Simulation summary

r2SCAN meta-GGA run on InGaZnO₄ quenched into the amorphous state at 3 K ps⁻¹, O atom (bonded to 2 Ga and 1 Zn; to 1 In, 2 Ga and 1 Zn without the defect; 2.52 Å from the defect) at an O vacancy (charge 0; the missing O was bonded to 3 Ga; nearest metals Ga at 1.7 Å, Ga at 1.9 Å, Ga at 2.4 Å, Ga at 2.8 Å and Zn at 3.3 Å) (remark: such values missed their lab check; a learned potential made the glass) finished: ¹⁷O C_Q = 4.26 MHz, electric-field-gradient (EFG) asymmetry η = 0.58